DFT results

| Crystal | Symmetry | Functional | Result |
|---|---|---|---|
| Ba₄PtZn₃ | Pmm2 | r2SCAN | imaginary part of the dielectric constant due to interband transitions at 0.5 eV 61; imaginary part of the dielectric constant due to interband transitions at 0.75 eV 38; imaginary part of the dielectric constant due to interband transitions at 1 eV 27; imaginary part of the dielectric constant due to interband transitions at 1.25 eV 22; imaginary part of the dielectric constant due to interband transitions at 1.5 eV 17; imaginary part of the dielectric constant due to interband transitions at 2 eV 9.9 |
| BaMo₂TeO₉ | P2₁ | r2SCAN | electron m* at 2° relative to the a axis 5.3 m_0; electron effective mass along [010] 7.7 m_0; m_e* at 2° from the ab-plane normal 25 m_0 |
| Mg3Zn3Ga8 | Immm | r2SCAN | plasma energy ħω_p 6.34 eV; RMS Fermi velocity 9.35 ×10⁵ m/s; ρ_0λ product 12.1 ×10⁻¹⁶ Ω m²; minimum plasma frequency 5.80 eV; Drude plasma energy (maximum over directions) 6.90 eV; ρλ along the most favorable axis 10.7 ×10⁻¹⁶ Ω m² |
| rubidium calcium hydride | Pm-3m | r2SCAN | elastic constant C11 55.7 GPa; elastic constant C12 10.8 GPa; elastic constant C44 19.6 GPa |
| CsNaCuAs | P2₁/m | r2SCAN+rVV10 | E_above_hull 24 meV atom⁻¹; cohesive energy E_c 2.70 eV per atom; density 4.19 g/cm^3 |
| BaIn₂O₄ | Fd-3m | r2SCAN | formation enthalpy -2.10 eV per atom |
| C₁₃H₁₆N₄O₇ | P-1 | r2SCAN+rVV10 | electron effective mass m* 23.00 m_0 |
| CuScSnSe₃ | Cmcm | HSE06 | calculated min. direct gap 1.79 eV; calculated band gap including spin-orbit coupling 1.30 eV; calculated smallest direct gap including spin–orbit coupling (SOC) 1.73 eV |
| BaAg₂SiSe₂S₂ | C2 | r2SCAN+rVV10 | hole effective mass m_h* at 3° from [001] 0.34 m_0; hole effective mass along the b axis 0.40 m_0; hole mass 3° off the bc-plane normal 0.61 m_0 |
| GeMoO₄ | I4₁md | GW (G₀W₀@HSE06) | calculated E_g 0.86 eV |
| BaCu3Si2 | C2/m | r2SCAN | occupation n_5p per Ba atom 6.0; Ba 5p-band center vs. E_F (occupied states) -13.71 eV; occupation n_3d per Cu atom 9.7; Cu 3d-band center vs. E_F (occupied states) -3.49 eV; occupation n_3p per Si atom 3.6; Si 3p-band center vs. E_F (occupied states) -3.03 eV |
| PrYb₃S₆ | P2₁/m | r2SCAN+rVV10 | net magnetic moment excluding Pr 4f moments 0.00 μB per formula unit |
| Ba₆PdSe₅ | C2/m | r2SCAN with spin–orbit coupling | r2SCAN E_g w/ SOC 1.94 eV |
| CdAm6Si2S14 | P3 | r2SCAN | volume 22.1 Å^3/atom |
| Ta₅W₃ | P4/mmm | r2SCAN | occupation n_5d per Ta atom 4.0; Ta 5d-band center vs. E_F (occupied states) -1.97 eV; occupation n_5d per W atom 5.0; W 5d-band center vs. E_F (occupied states) -2.01 eV |
| BaMg2Ni9 | R-3m | r2SCAN | volume 13.8 Å^3/atom |
| KAgCdSe₂ | Cmme | r2SCAN+rVV10 | E_above_hull 41 meV atom⁻¹; cohesive energy E_c 2.92 eV per atom; density 5.06 g/cm^3 |
| Ca₅Al | Pnma | r2SCAN | total magnetic moment per atom 0.07 μ_B/atom |
| Nb₆CoRu₅ | C2/m | r2SCAN | mean Bader atomic volume of niobium 13.5 Å^3; mean Bader atomic volume of cobalt 14.1 Å^3; mean Bader atomic volume of ruthenium 18.4 Å^3 |
| TaNbCAs | P63mc | r2SCAN | K_0 224 GPa |
| ErWO₄Br | P-1 | r2SCAN | elastic constant C45 1.7 GPa; elastic constant C46 2.0 GPa; elastic constant C56 4.5 GPa |
| monobasic potassium phosphate | P2₁/c | r2SCAN | n-type DOS effective mass 0.53 m_0; effective conduction band density of states (300 K) 9.6e+18 cm⁻³; energy of the next conduction band above the lowest one 0.64 eV; hole eff. mass 20 m_0; DOS effective mass m*_DOS (holes) 19 m_0; effective valence band density of states (300 K) 2.1e+21 cm⁻³ |
| CoRu₂Al₃ | P4/mmm | r2SCAN | CIELAB lightness L* 72; CIELAB a* (+ red, − green) 3; b* 8; C*_ab 8 |
| Sc₆Pt₂In | Immm | r2SCAN | imaginary part of the dielectric constant due to interband transitions at 3 eV 10; imaginary part of the dielectric constant due to interband transitions at 5 eV 8.5 |